Calculated properties

According to r2SCAN+rVV10, the Te_S substitution with a neighbouring V_S on the far side of free-standing 1L 2H-WS2 (remark: a lower bound, as the guest's own compounds aren't counted; not checked against measurements) has a zero-charge defect formation energy, tungsten-rich growth conditions, solid Te as reference phase of 2.03 eV and a zero-charge defect formation energy, sulfur-rich growth conditions, solid Te as reference phase of 4.58 eV. According to r2SCAN+rVV10, a pair of carbon atoms replacing neighboring selenium atoms on opposite faces of a free-standing 2H-phase WSe2 monolayer (remark: a lower bound, as the guest's own compounds aren't counted; not checked against measurements) has a charge-neutral formation energy, W-rich limit, C from graphite of 4.37 eV and a charge-neutral formation energy, Se-rich limit, C from graphite of 6.00 eV.